Simulation summary

the reaction cyclo[CH2CH2CH2CH2CH2CH2CHCH]* → cyclo[CH2CH2CH2CHCH2CH2CHCH]* + H* on Si-terminated IrSi(011) (axes b < a < c) was studied in optB88-vdW//rev-vdW-DF2 (remark: not checked against measurements), where its reaction energy relative to isolated adsorbed species, without coadsorbate interactions equals -0.14 eV.
Within optB88-vdW//r2SCAN+rVV10, the reaction O-H* + Mo(NMe2)4 → O-Mo(NMe2)3* + HNMe2 (Mo(NMe2)4 = tetrakis(dimethylamido)molybdenum) at a full inhibitor layer of acetic acid (bound by AcOH + OH* → C2H3O2* + H2O; 3.4 per nm²) on amorphous SiO2 with 4.1 OH per nm² (1.45 nm² cell) (remark: not checked against measurements; one patch of a glass that a learned potential made; the slab has a lower form) is found to have a final-state energy with products adsorbed, relative to reactants at infinite separation of -0.80 eV and a net reaction energy with reactants and products at infinite separation of -0.29 eV.
Within rev-vdW-DF2, the reaction CuO(dmap)* → CuO* + dmap* on Cu(111) (dmap: 1-dimethylamino-2-propoxide) (remark: this method puts whole depositions too far uphill) is found to have a reaction energy relative to isolated adsorbed species, without coadsorbate interactions of 0.59 eV.
Within rev-vdW-DF2//r2SCAN+rVV10, the reaction HfCl3* → HfCl2* + Cl* (further dissociation; following HfCl4 → HfCl3* + Cl*; the grafted Hf is bonded to two Ge of the surface) on bare Ge(100)-p(2×2), buckled-dimer reconstruction (1.28 nm² cell) (remark: not checked against measurements; other bonds change too) is found to have a reaction energy ΔE of 0.41 eV.
the decomposition of surface-bound CH3C(CH2)OH to surface-bound CH3C(CH)OH and hydrogen adatom on Ru(10-15) was studied in RPBE//rev-vdW-DF2 (remark: not checked against measurements), where its reaction energy relative to isolated adsorbed species, without coadsorbate interactions equals -0.09 eV.
*CCCHCHCC → *CCCHCCC + *H on the Al/Ir-terminated IrAl(110) facet was studied in optB88-vdW//rev-vdW-DF2 (remark: not checked against measurements), where its reaction energy relative to isolated adsorbed species, without coadsorbate interactions equals 0.92 eV.
Within rev-vdW-DF2 on r2SCAN+rVV10 geometries, the reaction Al-O + CH3OH → Al-OCH3 + H-O of one molecule with one Al-O bond in Al2O3 (amorphous) (at one 2.08 Å bond picked for a low transition state, with the attacked Al bonded to 5 O, and the leaving O to 3 Al at angles of 88° and 125° to the bond) (remark: the same calculation in r2SCAN+rVV10 missed its lab check on reaction energies; a learned potential made the glass; other bonds change too; the search is unsure in glasses with a metal; the attacked bond doesn't fully break) is found to have a reaction energy relative to the gas-phase molecule and the pristine glass (negative = exothermic) of 0.91 eV.
The reaction Al(iBu)3 → Al(iBu)2* + iBu* (Al(iBu)3 = triisobutylaluminium) on pristine W(110) (1.48 nm² cell) was studied in r2SCAN+rVV10 (remark: not checked against measurements), where its final-state energy with products adsorbed, relative to reactants at infinite separation equals -3.81 eV.
Within r2SCAN+rVV10//rev-vdW-DF2, the conversion of surface-bound IrF5 and AlH3F into surface-bound IrHF5 and AlH2F on Ir(111) (remark: this method puts whole depositions too far uphill; a bond is so stretched that an adsorbate may be little more than its pieces) is found to have a reaction energy relative to isolated adsorbed species, without coadsorbate interactions of 0.87 eV.
Within r2SCAN+rVV10//rev-vdW-DF2, the reaction Al(hfac)I2* → Al(hfac)I* + I* on Al-terminated θ-CuAl2(001) (hfac: hexafluoroacetylacetonate) (remark: this method puts whole depositions too far uphill; an adsorbate has partly split) is found to have a reaction energy relative to isolated adsorbed species, without coadsorbate interactions of -0.28 eV.
The etch step *ReCl3 + *Cl → ReCl4(g) (the Re is an adatom, and takes Cl from the terrace) on Re(0001) with 1.0 Cl per nm² on its terrace (1.05 nm² cell) was studied in RPBE//r2SCAN+rVV10 (remark: not checked against measurements; the open-shell product is less sure), where its E_rxn to the isolated products equals 3.69 eV and its E_des of the gaseous product equals 3.01 eV.
the surface reaction SiClF2* → SiClF* + F* on the Si-terminated MnP-type RhSi(011) surface (axes b < a < c) was studied in RPBE//rev-vdW-DF2 (remark: not checked against measurements), where its reaction energy relative to isolated adsorbed species, without coadsorbate interactions equals -0.42 eV.